Calculated properties

* amorphous InGaZnO4 of low density (5.53 g/cm³), O atom (bonded to 1 In, 2 Ga and 1 Zn; 3.01 Å from the defect) at interstitial H (charge -1; as H on metal; nearest metals Ga at 1.5 Å, Ga at 2.7 Å, Ga at 2.8 Å, Ga at 3.2 Å and Zn at 3.3 Å): HSE06 on r2SCAN geometries (remark: such values missed their lab check; a learned potential made the glass; usually not the lowest form at this charge; includes a lasting rearrangement of the glass) quadrupole coupling C_Q of ¹⁷O 2.38 MHz
* amorphous In-Ga oxide (In:Ga = 2:1), O atom (bonded to 3 In at 2.03 to 2.10 Å), defect-free, quenched sample 4: HSE06 on r2SCAN geometries (remark: such values missed their lab check; a learned potential made the glass) quadrupole coupling C_Q of ¹⁷O 5.23 MHz
* amorphous gallium-zinc oxide (5:1 Ga:Zn), O atom (bonded to 2 Ga and 1 Zn; 2.69 Å from the defect) at an O vacancy holding one H (charge +1; as H on metal; the missing O was bonded to 2 Ga and 1 Zn; nearest metals Ga at 1.6 Å, Zn at 2.3 Å, Ga at 2.8 Å, Ga at 2.8 Å and Ga at 3.2 Å): HSE06 on r2SCAN geometries (remark: such values missed their lab check; a learned potential made the glass) quadrupole coupling C_Q of ¹⁷O 4.96 MHz
* amorphous In-Zn oxide (In:Zn = 1:2), O atom (bonded to 1 In and 3 Zn; 2.76 Å from the defect) at interstitial H (charge -1; as H on metal; nearest metals Zn at 1.7 Å, Zn at 1.7 Å, Zn at 2.6 Å, Zn at 2.7 Å and Zn at 2.9 Å): LAK on r2SCAN geometries (remark: such values missed their lab check; a learned potential made the glass; usually not the lowest form at this charge; includes a lasting rearrangement of the glass) quadrupole coupling C_Q of ¹⁷O -2.87 MHz
* amorphous gallium-zinc oxide (1:5 Ga:Zn), O atom (bonded to 2 Ga and 1 Zn at 1.86 to 2.06 Å), quenched sample no. 4, free of defects: HSE06 on r2SCAN geometries (remark: such values missed their lab check; a learned potential made the glass) quadrupole coupling C_Q of ¹⁷O 4.65 MHz
* amorphous 1:2:1 indium-gallium-zinc oxide, O atom (bonded to 3 Ga; 2.81 Å from the defect) at an O vacancy holding one H (charge +1; as H on metal; the missing O was bonded to 1 In and 2 Ga; nearest metals Ga at 1.8 Å, Ga at 2.2 Å, In at 3.3 Å, In at 3.4 Å and Ga at 3.5 Å): DFT (r2SCAN) (remark: such values missed their lab check; a learned potential made the glass) quadrupole coupling C_Q of ¹⁷O 5.55 MHz, field-gradient asymmetry η 0.54
* amorphous 2:1:3 indium-gallium-zinc oxide, O atom (bonded to 1 In and 3 Zn at 1.95 to 2.16 Å), quenched sample no. 5, free of defects: DFT (r2SCAN) (remark: such values missed their lab check; a learned potential made the glass) quadrupole coupling C_Q of ¹⁷O 2.44 MHz, field-gradient asymmetry η 0.61
* amorphous indium-gallium oxide (1:2 In:Ga), O atom (bonded to 3 Ga; 3.76 Å from the defect) at interstitial H (charge -1; as a hydroxyl; nearest metals In at 2.5 Å, In at 2.5 Å, Ga at 2.5 Å, Ga at 2.6 Å and In at 2.6 Å): HSE06 on r2SCAN geometries (remark: such values missed their lab check; a learned potential made the glass; metals trap two of the electrons, and in HSE06 such forms are almost never as stable as charge +1) quadrupole coupling C_Q of ¹⁷O 4.34 MHz
* amorphous gallium-zinc oxide (1:2 Ga:Zn), O atom (bonded to 1 Ga and 3 Zn; 3.07 Å from the defect) at an O vacancy holding one H (charge -1; as H on metal; the missing O was bonded to 4 Zn; nearest metals Zn at 1.7 Å, Zn at 2.0 Å, Zn at 2.3 Å, Zn at 2.7 Å and Zn at 3.3 Å): HSE06 on r2SCAN geometries (remark: such values missed their lab check; a learned potential made the glass; it may ionize in a larger cell; metals trap two of the electrons, and in HSE06 such forms are almost never as stable as charge +1; includes a lasting rearrangement of the glass) quadrupole coupling C_Q of ¹⁷O 1.84 MHz
* amorphous indium-gallium oxide (3:1 In:Ga), O atom (bonded to 4 In; 3.97 Å from the defect) at interstitial H (charge -1; as H on metal; nearest metals In at 1.8 Å, In at 2.1 Å, In at 2.3 Å, In at 2.8 Å and In at 3.5 Å): DFT (r2SCAN) (remark: such values missed their lab check; a learned potential made the glass; usually not the lowest form at this charge) quadrupole coupling C_Q of ¹⁷O -1.43 MHz, field-gradient asymmetry η 0.71
* amorphous Ga-Zn oxide (Ga:Zn = 2:1), O atom (bonded to 2 Ga and 1 Zn; 2.99 Å from the defect) at an O vacancy (charge 0; the missing O was bonded to 2 Ga and 2 Zn; nearest metals Zn at 2.1 Å, Ga at 2.2 Å, Ga at 2.2 Å, Zn at 2.3 Å and Ga at 3.5 Å): DFT (r2SCAN) (remark: such values missed their lab check; a learned potential made the glass) quadrupole coupling C_Q of ¹⁷O 4.39 MHz, field-gradient asymmetry η 0.47
* amorphous indium-zinc oxide (5:1 In:Zn), O atom (bonded to 3 In and 1 Zn; 3.66 Å from the defect) at an O vacancy with one H 2.8 Å away (charge -1; as H on metal; the missing O was bonded to 2 In and 1 Zn; the metals nearest to the vacant site are In at 1.8 Å, Zn at 1.9 Å, In at 2.5 Å, Zn at 2.7 Å and In at 3.6 Å): LAK on r2SCAN geometries (remark: such values missed their lab check; a learned potential made the glass; it may ionize in a larger cell; metals trap two of the electrons, and in HSE06 such forms are almost never as stable as charge +1) quadrupole coupling C_Q of ¹⁷O 2.83 MHz
* amorphous indium-gallium oxide (1:5 In:Ga), O atom (bonded to 3 Ga at 1.86 to 1.88 Å) (the 3rd highest in coupling of 3 such), quenched sample no. 4, free of defects: HSE06 on r2SCAN geometries (remark: such values missed their lab check; a learned potential made the glass) quadrupole coupling C_Q of ¹⁷O 5.56 MHz
* amorphous 2:3:1 indium-gallium-zinc oxide, O atom (bonded to 2 In and 1 Ga; 3.39 Å from the defect) at an O vacancy with one H 5.5 Å away (charge +1; as H on metal; the missing O was bonded to 1 In and 2 Ga; the metals nearest to the vacant site are Ga at 1.8 Å, Ga at 2.1 Å, In at 2.3 Å, Ga at 2.8 Å and Ga at 3.3 Å): DFT (r2SCAN) (remark: such values missed their lab check; a learned potential made the glass) quadrupole coupling C_Q of ¹⁷O 4.73 MHz, field-gradient asymmetry η 0.81
* amorphous indium-zinc oxide (1:5 In:Zn), O atom (bonded to 1 In and 3 Zn; 2.83 Å from the defect) at an O vacancy (charge 0; the missing O was bonded to 1 In and 3 Zn; nearest metals Zn at 1.7 Å, Zn at 1.7 Å, Zn at 1.7 Å, In at 2.5 Å and In at 3.4 Å): HSE06 on r2SCAN geometries (remark: such values missed their lab check; a learned potential made the glass) quadrupole coupling C_Q of ¹⁷O 0.98 MHz
* amorphous In₂O₃, O atom (bonded to 3 In; to 4 In without the defect; 2.60 Å from the defect) at two interstitial H from a split H2 (charge 0; as one H on metal and a hydroxyl; the metals nearest to either H are In at 1.7 Å, In at 2.7 Å, In at 2.8 Å, In at 2.9 Å and In at 3.2 Å): LAK on r2SCAN geometries (remark: such values missed their lab check; a learned potential made the glass; includes a lasting rearrangement of the glass) quadrupole coupling C_Q of ¹⁷O -2.89 MHz
* amorphous 1:3:6 indium-gallium-zinc oxide, O atom (bonded to 3 Ga; 3.90 Å from the defect) at interstitial H (charge +1; as a hydroxyl; nearest metals Zn at 2.3 Å, Zn at 2.4 Å, Zn at 2.5 Å, Ga at 2.8 Å and Zn at 2.8 Å): HSE06 on r2SCAN geometries (remark: such values missed their lab check; a learned potential made the glass) quadrupole coupling C_Q of ¹⁷O 4.57 MHz
* amorphous 3:2:1 indium-gallium-zinc oxide, O atom (bonded to 3 In and 1 Ga; 2.83 Å from the defect) at an O vacancy holding one H (charge +1; as H on metal; the missing O was bonded to 2 In and 1 Ga; nearest metals Ga at 1.8 Å, In at 2.2 Å, In at 2.3 Å, In at 3.6 Å and Ga at 3.7 Å): DFT (r2SCAN) (remark: such values missed their lab check; a learned potential made the glass) quadrupole coupling C_Q of ¹⁷O -2.45 MHz, field-gradient asymmetry η 0.89
* amorphous 4:1:1 indium-gallium-zinc oxide, O atom (bonded to 2 In and 1 Ga; 2.86 Å from the defect) at interstitial H (charge -1; as H on metal; nearest metals Zn at 1.6 Å, In at 1.9 Å, Ga at 2.8 Å, In at 2.9 Å and Ga at 3.0 Å): HSE06 on r2SCAN geometries (remark: such values missed their lab check; a learned potential made the glass; usually not the lowest form at this charge; includes a lasting rearrangement of the glass) quadrupole coupling C_Q of ¹⁷O 3.72 MHz
* amorphous In-Zn oxide (In:Zn = 2:1), O atom (bonded to 1 In and 3 Zn at 2.00 to 2.09 Å), defect-free, quenched sample 7: HSE06 on r2SCAN geometries (remark: such values missed their lab check; a learned potential made the glass) quadrupole coupling C_Q of ¹⁷O 4.31 MHz
* amorphous 1:1:2 indium-gallium-zinc oxide, O atom (neighbours Ga at 1.82 Å (which has 4 O), Ga at 1.91 Å (4 O), Zn at 1.99 Å (4 O); 3.55 Å from the defect) at interstitial H (charge -1; as H on metal; nearest metals Ga at 1.7 Å, In at 1.9 Å, Zn at 2.8 Å, Zn at 2.9 Å and Zn at 3.2 Å): DFT (r2SCAN) (remark: such values missed their lab check; a learned potential made the glass; usually not the lowest form at this charge) quadrupole coupling C_Q of ¹⁷O 4.65 MHz, field-gradient asymmetry η 0.55
* amorphous 3:1:1 indium-gallium-zinc oxide, O atom (bonded to 2 In and 2 Ga; 3.50 Å from the defect) at an O vacancy (charge +2; the missing O was bonded to 2 In and 2 Zn; nearest metals In at 2.0 Å, In at 2.2 Å, Zn at 2.6 Å, Zn at 2.9 Å and Zn at 3.1 Å): HSE06 on r2SCAN geometries (remark: such values missed their lab check; a learned potential made the glass; includes a lasting rearrangement of the glass; the sign means little, as η is near 1) quadrupole coupling C_Q of ¹⁷O 1.98 MHz
* amorphous 1:4:1 indium-gallium-zinc oxide, O atom (bonded to 2 Ga and 1 Zn at 1.86 to 1.91 Å), quenched sample no. 7, free of defects: HSE06 on r2SCAN geometries (remark: such values missed their lab check; a learned potential made the glass) quadrupole coupling C_Q of ¹⁷O 5.96 MHz
* amorphous In-Ga-Zn oxide (In:Ga:Zn = 5:1:3), O atom (bonded to 3 In and 1 Zn; 3.24 Å from the defect) at an O vacancy with one H 3.7 Å away (charge +1; as H on metal; the missing O was bonded to 3 In and 1 Zn; the metals nearest to the vacant site are Zn at 1.6 Å, In at 2.1 Å, In at 2.6 Å, Zn at 3.0 Å and In at 3.0 Å): DFT (r2SCAN) (remark: such values missed their lab check; a learned potential made the glass) quadrupole coupling C_Q of ¹⁷O -2.60 MHz, field-gradient asymmetry η 0.16
* amorphous gallium-zinc oxide (1:1 Ga:Zn), O atom (bonded to 2 Ga and 1 Zn; to 3 Ga and 1 Zn without the defect; 2.84 Å from the defect) at interstitial H (charge -1; as a hydroxyl; nearest metals Ga at 2.5 Å, Zn at 2.6 Å, Zn at 2.7 Å, Ga at 2.7 Å and Ga at 3.6 Å): DFT (r2SCAN) (remark: such values missed their lab check; a learned potential made the glass; metals trap two of the electrons; includes a lasting rearrangement of the glass) quadrupole coupling C_Q of ¹⁷O 5.00 MHz, field-gradient asymmetry η 0.64